[r2SCAN] PdPtSi2 (Pmn2_1, orthorhombic), substitutional cobalt impurity at the palladium site, 12.5% Co: density of states N(E) averaged over approximately EF ± 0.4 eV = 0.249 states/eV per atom
[MACE-MPA-0 (machine-learned potential)] SnOS (P213), (001) surface, 11.5 Å film: surface energy per unit area = 0.8 J/m^2
[r2SCAN+D3(BJ)] 1T-TiTe2 (P-3m1), sheet, 5 layers: mean nearest-neighbour (NN) spacing = 2.763 Å, vertical height h between the lowest and highest atoms = 29.86 Å, mean interlayer distance = 6.609 Å
[r2SCAN] TiSi2-type titanium digermanide(100) surface, 6.2 Å film: E_vac − EF = 4.1 eV
[r2SCAN] ordered Na0.5Li0.5BaCa2N (Amm2, orthorhombic): density of states N(E) averaged over approximately EF ± 0.4 eV = 0.618 states/eV per atom
[PBE] ordered SrHf0.5Ti0.5O3 (I4/m, tetragonal), neutral strontium-on-titanium antisite defect, 40-atom cell: mean outward relaxation of the nearest neighbours around the defect = 0.234 Å, maximum host-atom displacement Δr_max = 0.690 Å
[PBE] lead(II,IV) oxide (Pb3O4) (P4_2/mbc, tetragonal) (remark: doubtful: it includes the strain energy of another functional's geometry): E_form = -1.0 eV per atom; vs observed: formation enthalpy = -734.7 kJ/mol (tetragonal, 298 K)
[PBEsol] cubic aluminum antimonide(110) surface, 8.7 Å film: mean nearest-neighbour (NN) spacing = 2.653 Å, slab thickness between the outermost nuclei = 7.111 Å, shortest interatomic distance d_min = 2.643 Å
[PET-OMAD-S (machine-learned potential)] TeSe (C2, monoclinic): atomic volume = 28 Å³/atom
[MACE-MPA-0 (machine-learned potential)] Y2Ru3Co (R-3m), neutral Y vacancy, 24-atom cell, from the pure elements: formation energy E_f = 3.3 eV
[PBEsol] ordered W0.5Mo0.5Si2 (Imma, orthorhombic): lattice constant a = 4.521 Å, b-axis lattice constant = 7.818 Å, c lattice constant = 9.040 Å
[SevenNet-l3i5+D3(BJ) (machine-learned potential)] ordered Sn0.5Si0.5O2 (C222_1, orthorhombic), neutral copper interstitial defect, 24-atom cell, from the pure elements: formation energy E_f = 1.4 eV
[PBEsol] RuNi(110) surface (P4/mmm, tetragonal), 7.2 Å film: surface energy per unit area = 3.0 J/m^2
[PBEsol] copper(II) ferrite (CuFe2O4) (Fd-3m, cubic): E_form = -1.2 eV per atom; vs observed: CuFe2O4 (α): formation enthalpy = -967.97 kJ/mol (298 K)
[PBE] VNbO5 (Cc, monoclinic), substitutional chlorine impurity at the oxygen site (site 5 of 5), 1 in 20 (remark: doubtful: it includes the strain energy of another functional's geometry): substitution energy = 1.8 eV
[HSE06@PBE] ordered ZnS0.6Te0.4 (C2, monoclinic): computed electronic band gap = 2.5 eV